According to r²SCAN, Pd2CuIn (space group P4/mmm) (-2% biaxial strain in the (110) plane) has an atomic volume of 15.0 Å³/atom.
According to PBEsol, Mn3FePdNi3 (space group P4mm) has a formation enthalpy of 0.04 eV per atom.
According to r²SCAN+rVV10, Fe3 Pb1 Te2 (space group P6₃/mmc, no. 194) (lattice parameters set to Fe₃GeTe₂ values) has a DOS near E_F (about ±0.4 eV) of 0.540 states/eV per atom, a spin polarization near the Fermi level of -13.19 %, a stiffness matrix element C11 of 213.4 GPa, a stiffness matrix element C12 of 158.8 GPa, a stiffness matrix element C13 of 27.86 GPa and a stiffness matrix element C33 of 63.26 GPa.
At the PBEsol level, Cs1 Fr1 Na1 Sb1 (space group P3̄m1, no. 164) shows a bulk modulus B of 11 GPa.
According to PBE+U, Eu1 Fe10 Os2 (space group Immm, no. 71) has a net magnetic moment μ of 1.10 μB per atom.
At the r²SCAN+D3(BJ) level, Sn2S3Se (space group C2/m) (+2% biaxial strain in the (001) plane) shows a d_max from Sn to its first coordination shell of 2.699 angstrom and an out-of-plane strain ε_⊥ for the (001) orientation of -1.227 %.
According to LAK, Al3 La2 Pd4 Si1 (space group P4̄m2, no. 115) (remark: doubtful) has a DOS near E_F (about ±0.2 eV) of 0.562 states/eV per atom.
According to SevenNet-0 (machine-learned potential), Pd2Si (space group P-62m) has a formation enthalpy of -0.68 eV per atom. When it is measured, the formation enthalpy is -240 kJ/mol (298 K).
According to HSE06, Sc2Al3BN6 (space group R3) (+3% biaxial strain in the (0001) plane) has a calculated electronic band gap of 3.93 eV.
At the optB88-vdW level, Zr3Se (space group Cmcm) (on the lattice of Ti3Se) shows a DOS near E_F (about ±0.2 eV) of 0.576 states/eV per atom.
According to PBEsol+DMFT, Fe2 Mn1 Pd5 Pt2 (space group P4/mmm, no. 123) has a largest long-lived d-shell local moment in the paramagnetic state of 3.947 μ_B and a largest instantaneous d-electron local moment of 4.039 μ_B.
According to r²SCAN, Ag1 Gd1 Mg2 (space group I4/mmm, no. 139) has a bulk modulus B of 50 GPa.